compound; space group; functional; random-phase-approximation (RPA) formation energy [eV per atom]; RPA atomization energy per atom [eV per atom]
Al2BeS4; I-4; the RPA on formation and cohesion (on PBEsol's orbitals); -1.31; 4.21